DFT results

Compound	Space group	Functional	Reflectance at 450 nm [%]	Reflectance at 550 nm [%]	Reflectance at 633 nm [%]	Reflectance at 650 nm [%]
rhombohedral Zn9YCa2	R-3m	DFT (r2SCAN)	50	71	74	74
monoclinic Y6SbSe5	C2/m	r2SCAN+rVV10	17	15	52	58
tetragonal Mg2SrGe	P4/nmm	DFT (r2SCAN)	56	53	44	43
rhombohedral ZnAuAg2Ca4	R-3m	DFT (r2SCAN)	47	47	53	57
SrPd4In2	I4/mcm	DFT (r2SCAN)	45	55	61	61
tetragonal SnInSc2	P4/mmm	DFT (r2SCAN)	52	49	47	48
Y2PtAg3	Pmm2	DFT (r2SCAN)	42	57	66	67
orthorhombic GaPtDy	Pnma	DFT (r2SCAN)	40	47	53	53
tetragonal In8Pd4Y	I4/mmm	DFT (r2SCAN)	57	60	60	61
Ba2AgZn3Bi4	P-4m2	r2SCAN+rVV10	52	50	50	49
tetragonal Au3Pd4Fe	P4/mmm	DFT (r2SCAN)	60	65	67	68
hexagonal IrNi	P-6m2	DFT (r2SCAN)	67	68	67	67
rhombohedral SnMo3Nb3Si	R3	DFT (r2SCAN)	57	59	59	58
rhombohedral Ga7Au3Yb	R-3c	DFT (r2SCAN)	67	67	68	67
Sr2AuTe	Cmcm	r2SCAN+rVV10	34	24	19	18
monoclinic Pt3NiY4	Pm	DFT (r2SCAN)	47	49	52	53
HfNb2Pd	P4mm	DFT (r2SCAN)	56	62	65	64
cubic Mg23Nd6C	Fm-3m	DFT (r2SCAN)	72	63	65	65
tetragonal Zn2Mg9Ba	I41/amd	DFT (r2SCAN)	80	77	76	76
Ti3Rh2Si3	Cmcm	DFT (r2SCAN)	49	54	53	53
CaNi2Zn10	Fmmm	DFT (r2SCAN)	66	66	66	66
CsCl-type TlMg	-	DFT (r2SCAN)	75	28	93	94
monoclinic Al3Ag2Ba2	C2/m	DFT (r2SCAN)	38	50	57	58
tetragonal Pd8Ta	I4/mmm	DFT (r2SCAN)	61	59	60	60
orthorhombic Ni8Si2P	Immm	DFT (r2SCAN)	46	56	60	61
tetragonal CuMnLaGe2	I-4m2	DFT (r2SCAN)	48	48	49	49
LaPdAuIn	R3m	DFT (r2SCAN)	35	43	56	59
Pa2RhC2	I4/mmm	DFT (r2SCAN)	50	52	48	47
orthorhombic Al3Ag2Y3	Cmcm	DFT (r2SCAN)	39	52	55	55
Ti3Ta2B6	Cmmm	DFT (r2SCAN)	46	49	52	52
YMg4S5	I4/mmm	DFT (r2SCAN)	16	11	7	7
tetragonal Bi4Pd15Ca	P4/mmm	DFT (r2SCAN)	62	64	66	66